| Formula | Case | Theory | Remark | Result |
|---|---|---|---|---|
| Sn(NMe2)4 adsorbed on bare Ge(100), with buckled dimers (p(2×2)) | coverage 0.78 per nm², intact | HSE06-D3//r2SCAN+rVV10 | the same calculation in r2SCAN+rVV10 missed its lab check; at best metastable, as a reacted form is lower in r2SCAN+rVV10 | binding energy to the surface (negative if bound) -2.54 eV |
| Hf(OEt)4 adsorbed on β-Si3N4(0001) with 6.0 F and 6.0 NH per nm² | adsorbed as the whole molecule, 0.67 per square nanometre | rev-vdW-DF2//r2SCAN+rVV10 | not checked against measurements; counts from the monomer, though the vapour can be largely dimers | binding energy to the surface (negative if bound) -0.84 eV |
| SiH<sub>2</sub>I<sub>2</sub> adsorbate on a hydroxylated monoclinic ZrO<sub>2</sub>(-111) surface with a bridging OH coverage of 4.5 per nm² | adsorbed as the whole molecule, 0.75 per square nanometre | r2SCAN+rVV10 | not checked against measurements; at best metastable, as a reacted form is lower in r2SCAN+rVV10; a bond of the surface opens | binding energy to the surface (negative if bound) -2.02 eV |
| 3-hexyne adsorbed on bare Ru(0001) | adsorbed as the whole molecule, 0.99 per square nanometre | r2SCAN+rVV10 in VASP | this method missed its lab check | binding energy to the surface (negative if bound) -3.59 eV |
| Si(CH3)3(OC(CF3)(CHC(CF3)(O))) adsorbed on Cu(111) | - | optB88-vdW//rev-vdW-DF2 | the same calculation in rev-vdW-DF2 missed its lab check | ΔE<sub>ads</sub> (negative for stable adsorption) -1.01 eV; E<sub>f</sub> vs. CH<sub>4</sub>(g), SiH<sub>4</sub>(g), H<sub>2</sub>O(g), HF(g) and H<sub>2</sub>(g) 8.57 eV |
| SiH<sub>2</sub>I<sub>2</sub> on the Si(100)-(2×1):Cl surface, one Cl on every dimer atom | adsorbed as the whole molecule, 0.85 per square nanometre | HSE06-D3//r2SCAN+rVV10 | not checked against measurements; at best metastable, as a reacted form is lower in r2SCAN+rVV10 | binding energy to the surface (negative if bound) -0.47 eV |
| AlBr(N(CH<sub>3</sub>)<sub>2</sub>)2 adsorbed on the mixed Al–Sc termination of Al<sub>3</sub>Sc(111) | - | RPBE//rev-vdW-DF2 | the same calculation in rev-vdW-DF2 missed its lab check | ΔE<sub>ads</sub> (negative for stable adsorption) -0.57 eV; formation energy w.r.t. Al(s) + HBr(g) + CH<sub>4</sub>(g) + NH<sub>3</sub>(g) + H<sub>2</sub>(g) 2.63 eV |
| CH<sub>3</sub>CH<sub>2</sub>OH on the (110) surface of molybdenum precovered with 1.8 CH<sub>2</sub>CHCHCH<sub>2</sub> species per nm² | 1.12 nm² surface supercell | optB88-vdW//rev-vdW-DF2 | the same calculation in rev-vdW-DF2 missed its lab check on clean surfaces | ΔE<sub>ads</sub> (negative for stable adsorption) -0.91 eV; adsorption energy relative to that on the clean surface (positive = destabilized) 0.06 eV |
| adsorption structure of B<sub>2</sub>H<sub>6</sub> on bare, non-hydroxylated β-Ga<sub>2</sub>O<sub>3</sub>(010) | adsorbed as the whole molecule, 0.73 per square nanometre | HSE06-D3//r2SCAN+rVV10 | not checked against measurements; the surface is metastable, as it has a lower form; at best metastable, as a reacted form is lower in r2SCAN+rVV10 | binding energy to the surface (negative if bound) -0.73 eV |
| Cl adatom on the Ir(111) surface with an initial O areal density of 9.7 nm⁻² | 1.03 nm² surface supercell | rev-vdW-DF2 | this method missed its lab check on clean surfaces; the layer rearranges into a higher form than its reference, and a lower one may exist; the search may have missed a lower arrangement of the layer | ΔE<sub>ads</sub> (negative for stable adsorption) -2.44 eV; adsorption energy relative to that on the clean surface (positive = destabilized) 0.78 eV |
| atomic Cl adsorbate on the Si termination of CoSi<sub>2</sub>(111) after preadsorption of O to an areal density of 10.8 atoms/nm² | 1.12 nm² surface supercell | r2SCAN+rVV10//rev-vdW-DF2 | the same calculation in rev-vdW-DF2 missed its lab check on clean surfaces; the surface itself rearranges; the layer rearranges into a lower form than its reference; the layer has a lower arrangement that the search missed; may include a further rebuilding of the surface | ΔE<sub>ads</sub> (negative for stable adsorption) -3.89 eV; adsorption energy relative to that on the clean surface (positive = destabilized) -0.52 eV |
| SiCl4 adsorbed on GaN(10-10), with one F on each top Ga and one H on each top N | coverage 1.01 per nm², intact | RPBE-D3//r2SCAN+rVV10 | not checked against measurements; at best metastable, as a reacted form is lower in r2SCAN+rVV10 | binding energy to the surface (negative if bound) -0.44 eV |